tetragonal tungsten disilicide (space group #139) by r2SCAN+rVV10//rev-vdW-DF2 → harmonic formation enthalpy at 298 K -0.332 eV per atom
MoO₂Cl₂ (molybdenum(VI) dichloride dioxide) (space group #9) by RPBE//rev-vdW-DF2 (remark: not checked against measurements; has imaginary modes) → enthalpy of formation at 298 K, harmonic phonons, from solid Mo with O₂ gas at 1 bar and Cl₂ gas at 1 bar -1.368 eV per atom
Mo8O23 (space group P2/c) by RPBE//rev-vdW-DF2 (remark: not checked against measurements; its phonons are doubtful) → harmonic formation enthalpy at 298 K relative to solid Mo and gaseous O₂ at 1 bar -1.812 eV per atom
Nb₅P₃ (space group #62) by r2SCAN+rVV10//rev-vdW-DF2 (remark: not checked against measurements) → ΔHf(298 K) from Nb(s) and P(s, black), harmonic approximation -1.003 eV per atom
Pt2B (space group P63/mmc) by r2SCAN+rVV10//rev-vdW-DF2 (remark: not checked against measurements) → harmonic formation enthalpy at 298 K -0.198 eV per atom
CsCl-type ruthenium monosilicide by rev-vdW-DF2 → harmonic formation enthalpy at 298 K -0.580 eV per atom
TiBr₃ (titanium tribromide) (space group #148) by optB88-vdW//rev-vdW-DF2 (remark: not checked against measurements; has imaginary modes; open d shells are described poorly without a U) → harmonic formation enthalpy at 298 K relative to solid Ti and gaseous Br₂ at 1 bar -1.542 eV per atom
NbI₄ (niobium tetraiodide) (space group #36) by rev-vdW-DF2 (remark: not checked against measurements) → harmonic formation enthalpy at 298 K relative to solid Nb and gaseous I2 at 1 bar -0.779 eV per atom
rock-salt nickel hydride by rev-vdW-DF2 (remark: not checked against measurements) → harmonic formation enthalpy at 298 K relative to solid Ni and gaseous H₂ at 1 bar -0.049 eV per atom
Zr₃O (space group #167) by r2SCAN+rVV10//rev-vdW-DF2 (remark: not checked against measurements) → harmonic formation enthalpy at 298 K relative to solid Zr and gaseous O₂ at 1 bar -1.566 eV per atom
C15 ZrZn₂ by RPBE//rev-vdW-DF2 (remark: not checked against measurements) → harmonic formation enthalpy at 298 K -0.287 eV per atom
MoO₂Br₂ (molybdenum dibromide dioxide) (space group #9) by optB88-vdW//rev-vdW-DF2 (remark: not checked against measurements; has imaginary modes) → enthalpy of formation at 298 K, harmonic phonons, from solid Mo with O₂ gas at 1 bar and Br₂ gas at 1 bar -1.556 eV per atom
Ni₃Al₄ (space group #230) by RPBE//rev-vdW-DF2 → harmonic formation enthalpy at 298 K -0.606 eV per atom
MoCl4 (space group P-31m) by rev-vdW-DF2 (remark: not checked against measurements; has imaginary modes; open d shells are described poorly without a U) → harmonic formation enthalpy at 298 K relative to solid Mo and gaseous Cl₂ at 1 bar -0.981 eV per atom
Nb2P (space group Pmma) by r2SCAN+rVV10//rev-vdW-DF2 (remark: not checked against measurements) → ΔHf(298 K) from Nb(s) and P(s, black), harmonic approximation -0.947 eV per atom
NiO (nickel(II) oxide) (space group #166) by RPBE//rev-vdW-DF2 (remark: not checked against measurements; open d shells are described poorly without a U) → harmonic formation enthalpy at 298 K relative to solid Ni and gaseous O₂ at 1 bar -0.518 eV per atom
WF6 (space group Pnma) by rev-vdW-DF2 (remark: not checked against measurements; has imaginary modes) → harmonic formation enthalpy at 298 K relative to solid W and gaseous F₂ at 1 bar -2.750 eV per atom
RhZn (space group Pm-3m) by r2SCAN+rVV10//rev-vdW-DF2 (remark: not checked against measurements) → harmonic formation enthalpy at 298 K -0.432 eV per atom
Sc₂C (discandium carbide) (space group #164) by RPBE//rev-vdW-DF2 (remark: not checked against measurements) → harmonic formation enthalpy at 298 K -0.451 eV per atom
hexagonal hafnium diboride by optB88-vdW//rev-vdW-DF2 (remark: not checked against measurements) → harmonic formation enthalpy at 298 K -0.997 eV per atom
CsCl-type ruthenium aluminide by RPBE//rev-vdW-DF2 → harmonic formation enthalpy at 298 K -0.630 eV per atom
monoclinic molybdenum dioxide (space group #14) by optB88-vdW//rev-vdW-DF2 (remark: not checked against measurements) → harmonic formation enthalpy at 298 K relative to solid Mo and gaseous O₂ at 1 bar -2.175 eV per atom
Pd₅Al (space group #62) by r2SCAN+rVV10//rev-vdW-DF2 (remark: counts from a falsely ferromagnetic state of an element) → harmonic formation enthalpy at 298 K -0.457 eV per atom
Co2Zn11 (space group I-43m) by RPBE//rev-vdW-DF2 (remark: not checked against measurements) → harmonic formation enthalpy at 298 K -0.068 eV per atom
Ir₃Si₅ (space group #14) by optB88-vdW//rev-vdW-DF2 → harmonic formation enthalpy at 298 K -0.525 eV per atom
α-MoSi2 (space group I4/mmm) by r2SCAN+rVV10//rev-vdW-DF2 → harmonic formation enthalpy at 298 K -0.496 eV per atom
WO₂F₂ (tungsten difluoride dioxide) (space group #63) by rev-vdW-DF2 (remark: not checked against measurements; has imaginary modes) → enthalpy of formation at 298 K, harmonic phonons, from solid W with O₂ gas at 1 bar and F₂ gas at 1 bar -2.518 eV per atom
α-WB (space group I41/amd) by rev-vdW-DF2 (remark: not checked against measurements) → harmonic formation enthalpy at 298 K -0.375 eV per atom
Ta3O8 (space group Pmma) by RPBE//rev-vdW-DF2 (remark: not checked against measurements; open d shells are described poorly without a U) → harmonic formation enthalpy at 298 K relative to solid Ta and gaseous O₂ at 1 bar -2.477 eV per atom
monoclinic hafnia by RPBE//rev-vdW-DF2 (remark: not checked against measurements) → harmonic formation enthalpy at 298 K relative to solid Hf and gaseous O₂ at 1 bar -3.245 eV per atom
Ti₃O (space group #163) by rev-vdW-DF2 (remark: not checked against measurements) → harmonic formation enthalpy at 298 K relative to solid Ti and gaseous O₂ at 1 bar -1.492 eV per atom
ZrI2 (space group Pmn21) by r2SCAN+rVV10//rev-vdW-DF2 (remark: not checked against measurements) → harmonic formation enthalpy at 298 K relative to solid Zr and gaseous I2 at 1 bar -1.307 eV per atom